At the DFT (LDA) level, rhombohedral hafnium niobium carbide (HfNbC) (space group R3m) (at the lattice parameters of TiNbC) shows a density of states within about 0.2 eV of the Fermi level of 0.639 states/eV per atom and a mean Fermi velocity of 3.902 10⁵ m/s.

According to PBEsol+U, monoclinic calcium tantalum oxide (CaTa2O6) (space group C2/m) has a mean electron mass of 1.16 electron masses.

At the DFT (LDA) level, trigonal ordered Cd0.5Hg0.25Zn0.25S (space group P3m1) shows a mean electron mass of 0.08 electron masses.

According to DFT (r2SCAN), tetragonal barium magnesium titanium selenide (BaMgTiSe4) (space group P4/nbm) has an energy of formation of -1.64 eV per atom.